Formula & Space group & Functional & Result \\
\hline
Al$_2$CuAgSe$_4$ & I-42m & DFT-r2SCAN & r.m.s. amplitude of thermal vibration of Ag along the c-axis at T = 298 K 0.160 Å; root mean square atomic displacement (Ag, ⊥ c, 298 K) 0.160 Å; r.m.s. amplitude of thermal vibration of Cu along the c-axis at T = 298 K 0.126 Å; root mean square atomic displacement (Cu, ⊥ c, 298 K) 0.149 Å; r.m.s. amplitude of thermal vibration of Al along the c-axis at T = 298 K 0.106 Å; root mean square atomic displacement (Al, ⊥ c, 298 K) 0.101 Å \\
AgNa$_5$Ge$_2$S$_7$ & C2/c & DFT-r2SCAN & Ge rms displacement from equilibrium along a, ⟨u_a²⟩^(1/2), at 298 K 0.113 Å; rms displacement u$_{rms}$ of Ge along [010] at T = 298 K 0.104 Å; r.m.s. amplitude of thermal vibration of Ge along the c-axis at T = 298 K 0.109 Å; S rms displacement from equilibrium along a, ⟨u_a²⟩^(1/2), at 298 K 0.142 Å; rms displacement u$_{rms}$ of S along [010] at T = 298 K 0.121 Å; r.m.s. amplitude of thermal vibration of S along the c-axis at T = 298 K 0.133 Å \\
α-boron & - & DFT-r2SCAN & r.m.s. amplitude of thermal vibration of B along the c-axis at T = 298 K 0.055 Å; root mean square atomic displacement (B, ⊥ c, 298 K) 0.058 Å \\
S-phase Al$_2$CuMg & - & DFT-r2SCAN & Mg rms displacement from equilibrium along a, ⟨u_a²⟩^(1/2), at 298 K 0.107 Å; rms displacement u$_{rms}$ of Mg along [010] at T = 298 K 0.085 Å; r.m.s. amplitude of thermal vibration of Mg along the c-axis at T = 298 K 0.130 Å; Cu rms displacement from equilibrium along a, ⟨u_a²⟩^(1/2), at 298 K 0.076 Å; rms displacement u$_{rms}$ of Cu along [010] at T = 298 K 0.086 Å; r.m.s. amplitude of thermal vibration of Cu along the c-axis at T = 298 K 0.082 Å \\